Calculations on an O atom (bonded to 1 In, 1 Ga and 1 Zn; 2.77 Å from the defect) at an O vacancy holding two H (charge 0; as two H on metals; the missing O was bonded to 1 In and 2 Ga; nearest metals Ga at 2.0 Å, In at 2.1 Å, Ga at 2.5 Å, In at 3.0 Å and Ga at 3.4 Å) in amorphous In-Ga-Zn oxide (In:Ga:Zn = 2:3:1) with LAK on r2SCAN geometries (remark: such values missed their lab check; a learned potential made the glass) yield a quadrupole coupling C_Q of ¹⁷O of 2.92 MHz.
With r²SCAN, we obtain for an O atom (bonded to 1 Ga and 2 Zn; 3.70 Å from the defect) at an O vacancy holding one H (charge -1; as H on metal; the missing O was bonded to 1 In, 1 Ga and 1 Zn; nearest metals Zn at 1.7 Å, Ga at 1.7 Å, In at 2.3 Å, In at 2.8 Å and Zn at 3.2 Å) in amorphous indium gallium zinc oxide with an atomic ratio of In:Ga:Zn = 2:1:3 (remark: such values missed their lab check; a learned potential made the glass; it may ionize in a larger cell; metals trap two of the electrons, and in HSE06 such forms are almost never as stable as charge +1) a quadrupole coupling C_Q of ¹⁷O of 5.06 MHz and a field-gradient asymmetry η of 0.61.
Calculations on an O atom (bonded to 2 Ga and 1 Zn at 1.82 to 1.93 Å) in amorphous GaZnO_x (Ga/Zn = 1/2) (defect-free, quenched sample 6) with r2SCAN with semicore states (remark: such values missed their lab check; a learned potential made the glass) yield a quadrupole coupling C_Q of ¹⁷O of 5.26 MHz.
With HSE06 on r2SCAN geometries, we obtain for an O atom (bonded to 2 Ga and 1 Zn; 3.22 Å from the defect) at an O vacancy (charge 0; the missing O was bonded to 2 In, 1 Ga and 1 Zn; nearest metals In at 1.7 Å, Ga at 1.8 Å, Zn at 2.2 Å, In at 2.4 Å and In at 3.4 Å) in amorphous indium gallium zinc oxide with an atomic ratio of In:Ga:Zn = 3:2:1 (remark: such values missed their lab check; a learned potential made the glass) a quadrupole coupling C_Q of ¹⁷O of 4.97 MHz.
With r2SCAN with semicore states, we obtain for an O atom (bonded to 2 Ga and 1 Zn at 1.82 to 2.06 Å) in amorphous Ga-Zn oxide (Ga:Zn = 1:1) (defect-free, quenched sample 3) (remark: such values missed their lab check; a learned potential made the glass) a quadrupole coupling C_Q of ¹⁷O of 5.38 MHz.
Calculations on an O atom (bonded to 1 In and 2 Ga; 3.91 Å from the defect) at interstitial H (charge +1; as a hydroxyl; nearest metals Ga at 2.3 Å, Ga at 2.6 Å, Ga at 2.8 Å, Ga at 2.8 Å and Ga at 2.8 Å) in amorphous InGaO_x (In/Ga = 1/5) with LAK on r2SCAN geometries (remark: such values missed their lab check; a learned potential made the glass) yield a quadrupole coupling C_Q of ¹⁷O of 6.52 MHz.
Calculations on an O atom (bonded to 3 In and 1 Zn; 3.66 Å from the defect) at interstitial H (charge +1; as a hydroxyl; nearest metals In at 2.6 Å, In at 2.7 Å, In at 2.7 Å, Zn at 2.8 Å and In at 2.9 Å) in amorphous InZnO_x (In/Zn = 2/1) with r²SCAN (remark: such values missed their lab check; a learned potential made the glass; includes a lasting rearrangement of the glass) yield a quadrupole coupling C_Q of ¹⁷O of 2.28 MHz and a field-gradient asymmetry η of 0.10.
With LAK on r2SCAN geometries, we obtain for an O atom (bonded to 2 In, 1 Ga and 1 Zn; 3.95 Å from the defect) at an O vacancy (charge 0; the missing O was bonded to 2 In and 1 Ga; nearest metals In at 1.6 Å, Ga at 1.7 Å, In at 2.2 Å, In at 3.1 Å and Zn at 3.5 Å) in amorphous In-Ga-Zn oxide (In:Ga:Zn = 3:1:1) (remark: such values missed their lab check; a learned potential made the glass; the sign means little, as η is near 1) a quadrupole coupling C_Q of ¹⁷O of 1.92 MHz.
With r²SCAN, we obtain for an O atom (bonded to 2 In, 1 Ga and 1 Zn; to 2 In and 1 Ga without the defect; 3.72 Å from the defect) at interstitial H (charge +1; as a hydroxyl; nearest metals Zn at 2.3 Å, Zn at 2.4 Å, Zn at 2.5 Å, Ga at 2.6 Å and In at 2.9 Å) in a-InGaZnO4 cooled at a rate of 3 × 10¹² K/s (remark: such values missed their lab check; a learned potential made the glass; includes a lasting rearrangement of the glass) a quadrupole coupling C_Q of ¹⁷O of -1.56 MHz and a field-gradient asymmetry η of 0.83.
Calculations on an O atom (bonded to 1 In and 2 Ga; 2.37 Å from the defect) at an O vacancy (charge +2; the missing O was bonded to 1 In and 2 Ga; nearest metals Ga at 2.1 Å, Ga at 2.2 Å, In at 2.3 Å, Ga at 3.2 Å and In at 3.5 Å) in amorphous In-Ga oxide (In:Ga = 2:1) with HSE06 on r2SCAN geometries (remark: such values missed their lab check; a learned potential made the glass) yield a quadrupole coupling C_Q of ¹⁷O of 6.29 MHz.
With r2SCAN with semicore states, we obtain for an O atom (bonded to 1 In and 2 Ga at 1.86 to 2.11 Å) in amorphous indium gallium zinc oxide with an atomic ratio of In:Ga:Zn = 1:4:1 (defect-free, quenched sample 7) (remark: such values missed their lab check; a learned potential made the glass) a quadrupole coupling C_Q of ¹⁷O of 5.61 MHz.
With r2SCAN with semicore states, we obtain for an O atom (bonded to 4 In at 2.11 to 2.18 Å) in amorphous In-Ga-Zn oxide (In:Ga:Zn = 10:1:1) (defect-free, quenched sample 6) (remark: such values missed their lab check; a learned potential made the glass) a quadrupole coupling C_Q of ¹⁷O of 2.01 MHz.
With HSE06 on r2SCAN geometries, we obtain for an O atom (neighbours Ga at 1.88 Å (which has 5 O), In at 2.16 Å (5 O), In at 2.20 Å (5 O), Ga at 2.20 Å (5 O); 1.39 Å from the defect) at an O vacancy (charge 0; the missing O was bonded to 2 In and 2 Ga; nearest metals In at 1.8 Å, Ga at 2.1 Å, Ga at 2.1 Å, In at 2.6 Å and Ga at 3.3 Å) in amorphous InGaO_x (In/Ga = 1/2) (remark: such values missed their lab check; a learned potential made the glass; the sign means little, as η is near 1) a quadrupole coupling C_Q of ¹⁷O of -1.84 MHz and a field-gradient asymmetry η of 0.95.
With HSE06 on r2SCAN geometries, we obtain for an O atom (bonded to 2 In and 2 Zn; 2.66 Å from the defect) at an O vacancy holding two H (charge 0; as two H on metals; the missing O was bonded to 3 In and 1 Zn; nearest metals Zn at 2.3 Å, In at 2.3 Å, In at 2.4 Å, In at 2.5 Å and In at 3.0 Å) in amorphous indium gallium zinc oxide with an atomic ratio of In:Ga:Zn = 1:3:6 (remark: such values missed their lab check; a learned potential made the glass) a quadrupole coupling C_Q of ¹⁷O of 3.33 MHz.
With r²SCAN, we obtain for an O atom (bonded to 3 Ga; 3.50 Å from the defect) at an O vacancy with one H 2.6 Å away (charge -1; as H on metal; the missing O was bonded to 4 Ga; the metals nearest to the vacant site are Ga at 1.5 Å, Ga at 1.8 Å, Ga at 2.3 Å, Ga at 2.3 Å and Ga at 3.3 Å) in glassy Ga2O3 (remark: such values missed their lab check; a learned potential made the glass; metals trap two of the electrons) a quadrupole coupling C_Q of ¹⁷O of 7.14 MHz and a field-gradient asymmetry η of 0.38.
With HSE06 on r2SCAN geometries, we obtain for an O atom (bonded to 3 In and 1 Zn; 3.52 Å from the defect) at interstitial H (charge -1; as a hydroxyl; nearest metals In at 2.4 Å, Zn at 2.5 Å, Zn at 2.5 Å, In at 2.6 Å and Zn at 3.4 Å) in amorphous InZnO_x (In/Zn = 1/2) (remark: such values missed their lab check; a learned potential made the glass; it may ionize in a larger cell; metals trap two of the electrons, and in HSE06 such forms are almost never as stable as charge +1) a quadrupole coupling C_Q of ¹⁷O of -2.82 MHz.
With LAK on r2SCAN geometries, we obtain for an O atom (bonded to 2 Ga and 1 Zn; 2.99 Å from the defect) at an O vacancy holding one H (charge +1; as H on metal; the missing O was bonded to 3 Ga; nearest metals Ga at 1.8 Å, Ga at 2.1 Å, Ga at 2.9 Å, Ga at 3.1 Å and Ga at 3.7 Å) in amorphous GaZnO_x (Ga/Zn = 5/1) (remark: such values missed their lab check; a learned potential made the glass; includes a lasting rearrangement of the glass) a quadrupole coupling C_Q of ¹⁷O of 4.42 MHz.
Calculations on an O atom (bonded to 3 In; 2.97 Å from the defect) at an O vacancy holding one H (charge +1; as H on metal; the missing O was bonded to 3 In; nearest metals In at 2.2 Å, In at 2.5 Å, In at 2.6 Å, In at 2.8 Å and Ga at 3.0 Å) in amorphous InGaO_x (In/Ga = 3/1) with HSE06 on r2SCAN geometries (remark: such values missed their lab check; a learned potential made the glass) yield a quadrupole coupling C_Q of ¹⁷O of 5.23 MHz.
With LAK on r2SCAN geometries, we obtain for an O atom (neighbours In at 2.04 Å (which has 5 O), In at 2.05 Å (5 O), In at 2.22 Å (5 O); 2.55 Å from the defect) at an O vacancy holding one H (charge -1; as H on metal; the missing O was bonded to 3 In and 1 Ga; nearest metals In at 1.6 Å, Ga at 1.7 Å, In at 2.4 Å, In at 2.4 Å and Ga at 3.6 Å) in amorphous InGaO_x (In/Ga = 1/1) (remark: such values missed their lab check; a learned potential made the glass; metals trap two of the electrons, and in HSE06 such forms are almost never as stable as charge +1; the sign means little, as η is near 1) a quadrupole coupling C_Q of ¹⁷O of -3.06 MHz and a field-gradient asymmetry η of 0.97.
With LAK on r2SCAN geometries, we obtain for an O atom (bonded to 3 In; 2.88 Å from the defect) at an O vacancy with one H 2.5 Å away (charge -1; as H on metal; the missing O was bonded to 4 In; the metals nearest to the vacant site are In at 1.9 Å, In at 2.0 Å, In at 2.0 Å, In at 2.4 Å and In at 3.7 Å) in amorphous indium gallium zinc oxide with an atomic ratio of In:Ga:Zn = 4:1:1 (remark: such values missed their lab check; a learned potential made the glass; the structure isn't a minimum in HSE06; it may ionize in a larger cell; metals trap two of the electrons, and in HSE06 such forms are almost never as stable as charge +1; includes a lasting rearrangement of the glass) a quadrupole coupling C_Q of ¹⁷O of 5.12 MHz.
With r²SCAN, we obtain for an O atom (bonded to 2 In and 1 Zn; to 3 In and 1 Zn without the defect; 2.10 Å from the defect) at interstitial H (charge -1; as a hydroxyl; nearest metals Zn at 2.6 Å, In at 2.7 Å, In at 3.0 Å, In at 3.1 Å and In at 3.1 Å) in amorphous indium gallium zinc oxide with an atomic ratio of In:Ga:Zn = 2:1:1 (remark: such values missed their lab check; a learned potential made the glass; metals trap two of the electrons, and in HSE06 such forms are almost never as stable as charge +1; includes a lasting rearrangement of the glass) a quadrupole coupling C_Q of ¹⁷O of 2.96 MHz and a field-gradient asymmetry η of 0.59.
With r2SCAN with semicore states, we obtain for an O atom (bonded to 1 In and 2 Ga at 1.85 to 2.12 Å) in amorphous In-Ga-Zn oxide (In:Ga:Zn = 5:1:3) (defect-free, quenched sample 5) (remark: such values missed their lab check; a learned potential made the glass) a quadrupole coupling C_Q of ¹⁷O of 5.32 MHz.
With HSE06 on r2SCAN geometries, we obtain for an O atom (bonded to 2 Ga and 1 Zn; to 2 Ga and 2 Zn without the defect; 3.31 Å from the defect) at an O vacancy holding one H (charge +1; as H on metal; the missing O was bonded to 1 In, 1 Ga and 1 Zn; nearest metals Ga at 1.8 Å, Zn at 2.3 Å, In at 2.6 Å, Ga at 3.2 Å and Zn at 3.3 Å) in amorphous indium gallium zinc oxide with an atomic ratio of In:Ga:Zn = 1:2:1 (remark: such values missed their lab check; a learned potential made the glass) a quadrupole coupling C_Q of ¹⁷O of 4.89 MHz.
With HSE06 on r2SCAN geometries, we obtain for an O atom (bonded to 4 In; 2.79 Å from the defect) at an O vacancy holding two H (charge +2; as one H on metal and a hydroxyl; the missing O was bonded to 4 In; nearest metals In at 2.0 Å, In at 2.3 Å, In at 2.4 Å, In at 2.9 Å and In at 4.0 Å) in glassy In2O3 (remark: such values missed their lab check; a learned potential made the glass) a quadrupole coupling C_Q of ¹⁷O of 5.39 MHz.